compound, space group, case, method, remark, result
PtNiAgAl3, P4mm, -, PBEsol, -, formation enthalpy -0.56 eV per atom
TeSe3O, No. 1, "+2% biaxial strain in the (010) plane, other dimensions held", PBEsol, without LO-TO splitting, ω_max(Γ) 563 cm⁻¹
KSbSe2, No. 166, -, SCAN0, -, calculated Eg (direct) 2.429 eV
InGa5ScN7, No. 160, -, optB86b-vdW, -, calculated E_gap 1.05 eV
CdHgZn2Te4, No. 160, -, SOGGA, -, volume per atom 30.7 Å³/atom
Ba4SnSiO8, Pm, -, r2SCAN, -, volume per atom 18.6 Å³/atom
TiAl2Si2, P-3m1, -, PBEsol, -, basal-plane ρλ 37.85 10⁻¹⁶ Ω m²; ν (Hill average) 0.312; longitudinal wave speed cL in a polycrystal 7.030 km s⁻¹; transverse sound velocity vt of the polycrystalline aggregate 3.673 km s⁻¹; θD^el 479.3 K
Co2LiSn, No. 225, on the lattice of Co2FeSn, HSE12s, -, calculated E_gap 0.00 eV